DFT results

With r²SCAN+rVV10, we obtain for Sc₃Pb₂ (R3̄m) a formation energy from the elements of -0.35 eV/atom.
Calculations on RbLiZrF₆ (P312) with SCAN+rVV10 yield a V/N of 16.6 Å³ per atom.